Calculated properties

According to hybrid DFT (HSE06), Hf₅C₄O (R-3m, No. 166) (uniaxially strained by -3% along [11-20]) has a DOS near EF (about ±0.2 eV) of 0.238 states/eV per atom.
At the MS-B86bl level, MnTaMoIr (F-43m, No. 216) (remark: doubtful) shows a DOS near EF (about ±0.2 eV) of 0.763 states/eV per atom, a ⟨vF⟩ of 2.760 10⁵ m/s, a spin polarization P close to the Fermi level of 79.69 % and a maximum atom-resolved spin moment of 3.368 Bohr magnetons.
At the DFT-LDA level, MgLi₄P₂ (Cmmm, No. 65) shows a DOS near EF (about ±0.2 eV) of 0.241 states/eV per atom.
According to LAK, V₂Ta₂Mo₃ (C2/m, No. 12) has a DOS near EF (about ±0.2 eV) of 0.709 states/eV per atom.
According to PBEsol+SOC, InMoN₂ (R-3m, No. 166) has a DOS near EF (about ±0.2 eV) of 0.588 states/eV per atom.
At the r²SCAN+D3(BJ) level, Ta₂ZnBr₆ (C2/m, No. 12) shows a DOS near EF (about ±0.2 eV) of 0.254 states/eV per atom.
At the DFT (r2SCAN) level, TiTaPt₂AlCu₃ (Pmm2, No. 25) shows a DOS near EF (about ±0.2 eV) of 0.585 states/eV per atom.
At the DFT (PBEsol) level, Pb₂Ge₃C (Cm, No. 8) (under an applied pressure of 2 GPa) shows a DOS near EF (about ±0.2 eV) of 0.142 states/eV per atom.
According to DFT-LDA, In₂Ga₂STe₅ (Cm, No. 8) (+4.5% biaxial strain parallel to (100)) has a DOS near EF (about ±0.2 eV) of 0.119 states/eV per atom.
At the r²SCAN-L level, Nb₃CrC₃ (R3m, No. 160) (+1.5% biaxial strain parallel to (0001)) shows a DOS near EF (about ±0.2 eV) of 0.387 states/eV per atom.
At the DFT (r2SCAN) level, CuSnBi2 (I-42d) shows a DOS near EF (about ±0.2 eV) of 0.508 states/eV per atom.
According to N12, SbS (C2/m, No. 12) has a DOS near EF (about ±0.2 eV) of 0.118 states/eV per atom.
According to DFT (r2SCAN), YSc₂InC (P4/mmm, No. 123) has a DOS near EF (about ±0.2 eV) of 0.133 states/eV per atom.
According to DFT (PBEsol), CrPd₂Ag₆ (C2/m, No. 12) has a DOS near EF (about ±0.2 eV) of 0.442 states/eV per atom, a spin polarization P close to the Fermi level of 25.43 % and a maximum atom-resolved spin moment of 3.472 Bohr magnetons.
At the MS-B86bl level, ZrNiSi2 (Cmcm) shows a DOS near EF (about ±0.2 eV) of 0.211 states/eV per atom.
At the DFT (r2SCAN) level, CuIn₅ (Cmmm, No. 65) (fixed AgIn₅ cell) shows a DOS near EF (about ±0.2 eV) of 0.420 states/eV per atom.
At the TM level, CaYB₂S₆ (R-3, No. 148) (under an applied pressure of 2 GPa) shows a DOS near EF (about ±0.2 eV) of 0.706 states/eV per atom.
According to optB88-vdW, CeIrAl₄Ga₂ (P4/mmm, No. 123) has a DOS near EF (about ±0.2 eV) of 0.995 states/eV per atom.
At the DFT (r2SCAN) level, CaMn2Sn2 (I4/mmm) (remark: not the ground state) shows a DOS near EF (about ±0.2 eV) of 0.631 states/eV per atom, a spin polarization P close to the Fermi level of -32.19 % and a maximum atom-resolved spin moment of 3.689 Bohr magnetons.
According to BEEF-vdW, Ti₃NbCo₄ (R-3m, No. 166) has a DOS near EF (about ±0.2 eV) of 0.989 states/eV per atom, a spin polarization P close to the Fermi level of 10.01 % and a maximum atom-resolved spin moment of 0.707 Bohr magnetons.
At the DFT (r2SCAN) level, AuAgPd₂In₂ (P3m1, No. 156) (+1% biaxial strain parallel to (0001)) shows a DOS near EF (about ±0.2 eV) of 0.366 states/eV per atom and a direction-averaged in-plane stress σip (positive for tension) of 2.416 GPa.
At the DFT-LDA level, Fe₆InGaB (P-6, No. 174) (ferromagnetic order) shows a DOS near EF (about ±0.2 eV) of 0.860 states/eV per atom, a spin polarization P close to the Fermi level of -43.21 % and a maximum atom-resolved spin moment of 2.297 Bohr magnetons.
According to MS1, CaCu₄In (F-43m, No. 216) (under an applied pressure of 4 GPa) has a DOS near EF (about ±0.2 eV) of 0.449 states/eV per atom.
According to DFT (r2SCAN), FePt₂Ag (P4/mmm, No. 123) (fixed FePt₂Zn cell) has a DOS near EF (about ±0.2 eV) of 0.437 states/eV per atom, a ⟨vF⟩ of 6.406 10⁵ m/s, a spin polarization P close to the Fermi level of -44.56 % and a maximum atom-resolved spin moment of 3.421 Bohr magnetons.
At the DFT (PBEsol) level, BaCeCo₂O₆ (P4/mmm, No. 123) (under an applied pressure of 4 GPa) shows a DOS near EF (about ±0.2 eV) of 0.785 states/eV per atom and a spin polarization P close to the Fermi level of -63.98 %.
At the DFT (r2SCAN) level, AuVS₂ (R-3m, No. 166) (under an applied pressure of 20 GPa) shows a DOS near EF (about ±0.2 eV) of 0.357 states/eV per atom and a ⟨vF⟩ of 4.262 10⁵ m/s.
According to hybrid DFT (HSE06), Au₃Pd₄ (I4/mmm, No. 139) has a DOS near EF (about ±0.2 eV) of 0.647 states/eV per atom.
At the HISS level, ZrFeSi (P4/nmm, No. 129) (fixed LuFeSi cell) shows a DOS near EF (about ±0.2 eV) of 0.283 states/eV per atom.
According to DFT (PBEsol), ScNiO₃ (R-3c, No. 167) has a DOS near EF (about ±0.2 eV) of 0.339 states/eV per atom, a spin polarization P close to the Fermi level of -21.05 % and a maximum atom-resolved spin moment of 0.493 Bohr magnetons.
At the DFT (PBEsol) level, Au₅Ni₄ (C2/m, No. 12) (remark: doubtful) shows a DOS near EF (about ±0.2 eV) of 1.262 states/eV per atom and a spin polarization P close to the Fermi level of -54.94 %.
According to LDA (VWN), V4N (Pm-3m) has a DOS near EF (about ±0.2 eV) of 1.276 states/eV per atom.
According to MS-PBEl, Ti₂GaC MAX phase (+2.4% strain along [0001], no Poisson relaxation) has a DOS near EF (about ±0.2 eV) of 0.333 states/eV per atom, a strain energy Es of 6.033 meV/atom and a σ (uniaxial, tension positive) of 5.287 GPa.